{"formula": "monoclinic C₂H₅NO₂", "sg": "P2₁, No. 4", "case": "at 4 GPa", "xc": "r2SCAN+rVV10", "enthalpy relative to the P31 structure [meV/atom]": -0.700}